Calculations on Sb at the Si position in triclinic SiSTe [P1̄, no. 2] (1/12 substitution) with r2SCAN+D3(BJ) (remark: doubtful) yield a net spin moment of the cell of 0.996 μB.

With N12, we obtain for Si at the Se position (site 1 of 2) in monoclinic TaSe₂ [Cm, no. 8] (1/24 substitution) a density of states within about 0.4 eV of the Fermi level of 0.521 states/eV per atom.

Calculations on a (010) slab of orthorhombic GeS₂ [Fdd2, no. 43] (thickness t = 15.0 Å) with vdW-DF3-opt2 yield an electron affinity of 4.84 eV.

Calculations on a neutral vacancy on the Ca sublattice in monoclinic Ca₂VO₃ [C2/m, no. 12] (48-atom simulation cell) with optB88-vdW (remark: doubtful) yield a net spin moment of the cell of 0.180 μB and a largest spin moment on one atom of 2.312 μB.

Calculations on a neutral Te vacancy in AuBi2Te [R-3m] (28-atom cell) with N12 yield a density of states within about 0.4 eV of the Fermi level of 0.420 states/eV per atom.

With HISS, we obtain for a neutral Si antisite on the Br site in a sheet of Ac₂SiBr₂ (35-atom simulation cell) (remark: doubtful: the k-mesh, or the interpolation on it, may be too coarse) a theoretical widest gap near the Fermi level of 0.775 eV.

With HSE, we obtain for a (101) slab of tetragonal Au₂In [I4/mcm, no. 140] (thickness t = 13.6 Å) (remark: doubtful) a density of states within about 0.2 eV of the Fermi level of 0.270 states/eV per atom.

Calculations on a (110) slab of tetragonal TaCo₄Al₅ [P4/mmm, no. 123] (thickness t = 6.0 Å) with r²SCAN yield a surface energy of 2.45 J/m2.

Calculations on monoclinic Rb₂Li₂ThO₄ [C2/m, no. 12] with HSE yield a formation energy of -2.32 eV/atom.

Calculations on a (101̄0) slab of trigonal Ni₂InGa₂ [P3̄m1, no. 164] (thickness t = 11.0 Å) with DFT-LDA yield a work function of 4.97 eV.

With HSE, we obtain for a (100) slab of orthorhombic RhPtGe₂ [Pmn2₁, no. 31] (thickness t = 9.1 Å) a work function of 4.73 eV.

Calculations on Sb at the Mg position (site 2 of 2) in monoclinic Mg₂ZnS₃ [Cc, no. 9] (1/12 substitution) with r2SCAN+D4 yield a net spin moment of the cell of 1 μB and a largest spin moment on one atom of 0.330 μB.

Calculations on a neutral vacancy on the In sublattice in trigonal Y₃Cu₂In₃ [P31m, no. 157] (24-atom simulation cell) with WC yield a density of states within about 0.4 eV of the Fermi level of 0.707 states/eV per atom.

Calculations on monoclinic La₂Pd₂Pt₄Ga [C2, no. 5] with MACE-MPA-0 (machine-learned potential) yield a transverse speed of sound in a polycrystal of 1.793 km/s and an elastic Debye temperature of 222.7 K.

With HSE, we obtain for Hf2Bi3Sb3 [Cm] a volume of 26.0 Å³/atom.

With r²SCAN, we obtain for a (110) slab of orthorhombic BaSr₂Pd₂ [Cmc2₁, no. 36] (thickness t = 13.2 Å) a theoretical band gap of 0.00 eV.

With r2SCAN+D3(BJ)-ATM, we obtain for a (100) slab of tetragonal Mg₅Zn₄ [I4/mmm, no. 139] (thickness t = 17.5 Å) a density of states within about 0.2 eV of the Fermi level of 0.366 states/eV per atom.

Calculations on Ge substituting for Si in HfRu2Si2 [I4/mmm] (1 in 10) with r²SCAN yield a substitution energy of 0.89 eV.

With HSE, we obtain for the (11-20) surface of AuSnAs [P3m1] (3.9 Å film) a theoretical band gap of 0.00 eV.

Calculations on a neutral Ag antisite on the Ge site in orthorhombic Ag₂PbGeS₄ [Ama2, no. 40] (32-atom simulation cell) with r²SCAN yield a mean outward shift of the defect site's first shell of neighbours of 0.241 Å and a largest shift of a host atom of 0.381 Å.

Calculations on the (110) surface of wurtzite-derived Mg2SbN3 [Cmc21] (10.2 Å film) with PBEsol+D3(BJ) yield a theoretical smallest direct gap of 1.325 eV.

Calculations on a neutral vacancy on the vanadium sublattice in hexagonal Nb₃V₂N₅ [P6̄m2, no. 187] (40-atom simulation cell, with respect to the elemental phases) with PET-OMat-S (machine-learned potential) yield a formation energy of 3.82 eV.

Calculations on trigonal RaAs₂O₆ [P3̄1m, no. 162] with HSE yield a theoretical widest gap near the Fermi level of 5.229 eV and a theoretical gap between filled and empty levels of 5.229 eV.

Calculations on a (112̄0) slab of rhombohedral PtAuAg₂ [R3̄m, no. 166] (thickness t = 5.6 Å) with r²SCAN yield a surface energy of 1.34 J/m2.